Calculated properties

r²SCAN+rVV10 run on FrCr5Te8 in C2/m finished: Cr 3d orbital occupancy per atom = 4.9, chromium 3d band centre (filled states only, Fermi level at zero) = -2.36 eV, Te 5s orbital occupancy per atom = 1.8, tellurium 5s band centre (filled states only, Fermi level at zero) = -11.34 eV, Te 5p orbital occupancy per atom = 4.5, tellurium 5p band centre (filled states only, Fermi level at zero) = -2.92 eV
r²SCAN+rVV10 run on C7H4O3S in P21/c finished: S 3p orbital occupancy per atom = 3.8, mean energy of the filled sulfur 3p states measured from the valence band edge = -4.04 eV
r2SCAN run on Ti4Nb2Bi in C2 finished: Ti 3d orbital occupancy per atom = 2.9, titanium 3d band centre (filled states only, Fermi level at zero) = -1.23 eV, Nb 4d orbital occupancy per atom = 4.4, niobium 4d band centre (filled states only, Fermi level at zero) = -1.70 eV, Bi 6s orbital occupancy per atom = 1.6, bismuth 6s band centre (filled states only, Fermi level at zero) = -12.02 eV
r²SCAN+rVV10 run on C22H27Cl2NSn in C2 finished: Sn 5p orbital occupancy per atom = 1.5, mean energy of the filled tin 5p states measured from the valence band edge = -1.99 eV, C 2p orbital occupancy per atom = 3.0, mean energy of the filled carbon 2p states measured from the valence band edge = -3.92 eV, Cl 3p orbital occupancy per atom = 5.6, mean energy of the filled chlorine 3p states measured from the valence band edge = -0.85 eV